* Ta2WFeB3 in Cmcm: GGA-PBE formation energy per atom -0.64 eV atom⁻¹
* Sr2GaNbO6 in P4/mmm: SCAN (remark: doubtful) average electron effective mass 0.42 m₀
* TiVC2 in R-3m, in the unit cell of TiTaC2: GGA-PBE near-Fermi-level density of states (DOS, window half-width ≈ 0.2 eV) 0.470 states/eV per atom
* MoAl2 in P4/mmm, -0.75% equibiaxial strain in (001): EAM (force field) (remark: without LO-TO splitting) highest phonon wavenumber at q = 0 (without LO–TO splitting) 263 1/cm
* Ge3C in P3m1, on the lattice of Si3C: r2SCAN+rVV10 near-Fermi-level density of states (DOS, window half-width ≈ 0.2 eV) 0.196 states/eV per atom, average Fermi velocity 5.538 10⁵ m/s
* Ti2VC3 in Immm, +1% equibiaxial strain in (100): DFT-LDA theoretical E_gap 0.00 eV
* CaTi3O6 in P4/mmm: GGA-PBEsol formation energy per atom -2.76 eV atom⁻¹
* Sc2YN3 in Immm: optB88-vdW (remark: doubtful: the gap is so narrow that the bands may be crossed or inverted) theoretical E_g^dir 0.604 eV
* PbSe, freestanding sheet, both in-plane lattice constants changed by +2%: DFT-LDA average electron effective mass 0.11 m₀
* Fe3Co4Ni5 in Pmm2: r²SCAN total magnetic moment per atom 1.56 μB per atom
* Al3P2Sb in P3m1: PET-OMat-S (machine-learned potential) volume per atom 23.7 A^3/atom
* EuPdPtAs2 in P4/nmm, +3% biaxial strain in the (001) plane, other dimensions held: GGA-PBE total magnetic moment per atom 1.37 μB per atom